Computed values

Calculations on an O atom (bonded to 1 Ga and 2 Zn; 3.41 Å from the defect) at interstitial H (charge +1; as a hydroxyl; nearest metals Zn at 2.5 Å, Ga at 2.7 Å, In at 2.8 Å, Zn at 2.9 Å and Zn at 3.0 Å) in low-density amorphous structure of InGaZnO4 at 5.53 grams per cubic centimetre with r²SCAN (remark: such values missed their lab check; a learned potential made the glass; the sign means little, as η is near 1) yield an electric quadrupole coupling constant C_Q of the O-17 nucleus of 5.16 MHz and a quadrupolar asymmetry of 0.92.